Computed values

1. BiAcK₂Se₄ (space group #10), neutral Cuᵢ defect, 32-atom cell, from the pure elements: GGA-PBEsol formation energy 1.32 eV
2. V₄SbSe₈ (space group #119), neutral vanadium antisite on the selenium site (7-fold site), 26-atom cell, from the pure elements: HSE (remark: doubtful: it includes the strain energy of another functional's geometry) formation energy 0.51 eV
3. TiNb14Al (space group P4/mmm), neutral Nb vacancy (site 3 of 5), 32-atom cell, from the pure elements: PET-OMAD-S (machine-learned potential) formation energy 2.57 eV
4. Y₈C₃NS₄ (space group #166), neutral V_C defect, 32-atom cell, from the pure elements: SevenNet-l3i5 (machine-learned potential) formation energy 1.32 eV
5. Y3CoNi2 (space group P4/mmm), neutral Co vacancy, 24-atom cell, from the pure elements: GGA-PBEsol formation energy 0.41 eV
6. Pt₈LaSr₃ (space group #8), neutral V_Pt defect (site 1 of 4), 36-atom cell, from the pure elements: r²SCAN formation energy 2.24 eV
7. Zn₃CdMg₃O₇ (space group #8), neutral V_Zn defect (site 1 of 3), 28-atom cell, from the pure elements: HSE (remark: doubtful: it includes the strain energy of another functional's geometry) formation energy 6.89 eV
8. Ca2Cu3ZnGe4 (space group P-4m2), neutral Ca interstitial, 30-atom cell, from the pure elements: HSE (remark: doubtful: it includes the strain energy of another functional's geometry) formation energy 3.04 eV
9. Hg₂TeBr₃ (space group #14), neutral V_Te defect, 24-atom cell, from the pure elements: optB88-vdW formation energy 1.28 eV
10. Al₃Zn₂NiY₃ (space group #189), neutral Heᵢ defect, 27-atom cell, from the pure elements: r2SCAN+rVV10 formation energy 2.13 eV
11. SrHfZr2N4 (space group R3m), neutral Sr vacancy, 32-atom cell, from the pure elements: HSE (remark: doubtful: it includes the strain energy of another functional's geometry) formation energy 0.79 eV
12. HgCuF₅ (space group #2), neutral Hg_Cu defect, 28-atom cell, from the pure elements: BLYP formation energy 0.91 eV
13. SnGaZr₄N₂ (space group #187), neutral Ga_Zr defect (site 1 of 2), 32-atom cell, from the pure elements: r2SCAN+SOC (remark: doubtful: it includes the strain energy of another functional's geometry) formation energy 3.72 eV
14. Ca₂Ba₂As₂O (space group #139), neutral Ca_Ba defect, 35-atom cell, from the pure elements: SevenNet-l3i5+D3(BJ) (machine-learned potential) formation energy 0.12 eV
15. SnAg₇ (space group #225), neutral Agᵢ defect, 32-atom cell, Sn-rich: HSE (remark: doubtful: it includes the strain energy of another functional's geometry) formation energy 3.31 eV
16. YNiCu (space group Pmma), neutral Ni vacancy, 24-atom cell, from the pure elements: LDA (remark: doubtful: it includes the strain energy of another functional's geometry) formation energy 1.15 eV
17. TiZr₂Pb₃O₉ (space group #38), neutral V_Zr defect, 30-atom cell, from the pure elements: r²SCAN formation energy 14.16 eV
18. Cs4HBr3 (space group Cmmm), neutral Br vacancy (site 1 of 2), 32-atom cell, from the pure elements: MACE-MPA-0 (machine-learned potential) formation energy 3.92 eV
19. Ti₃WO₈ (space group #71), neutral V_O defect (site 1 of 3), 36-atom cell, from the pure elements: HSE (remark: doubtful: it includes the strain energy of another functional's geometry) formation energy 5.28 eV
20. HfBaSe₃ (space group #63), neutral Hᵢ defect, 30-atom cell, from the pure elements: r2SCAN+SOC (remark: doubtful: it includes the strain energy of another functional's geometry) formation energy 1.05 eV
21. Rb5Hg19 (space group I4/m), neutral Hg interstitial, 24-atom cell, Rb-rich: GGA-PBEsol formation energy 0.94 eV
22. CuYAs₂ (space group #12), neutral Cu_Y defect, 32-atom cell, from the pure elements: r²SCAN formation energy 5.05 eV
23. TaW₂VS₈ (space group #156), neutral Vac_W defect (site 1 of 2), 36-atom cell, from the pure elements: GGA-PBEsol (remark: doubtful: it includes the strain energy of another functional's geometry) formation energy 5.86 eV
24. MoHfSb₄ (space group #8), neutral Mo_Hf defect, 48-atom cell, from the pure elements: optB88-vdW (remark: doubtful: it includes the strain energy of another functional's geometry) formation energy 1.68 eV